Calculated properties

bare Rh(111) following oxygen adsorption, 1.3 × 10¹⁴ cm⁻² O added, 0.75 nm² cell by RPBE//r2SCAN+rVV10 (remark: its electronic state is in doubt; r2SCAN+rVV10 missed its lab check on level shifts; r2SCAN+rVV10's magnetism here may be an artefact) -> Φ 5.14 eV, shift in work function (ΔΦ) caused by the surface modification 0.15 eV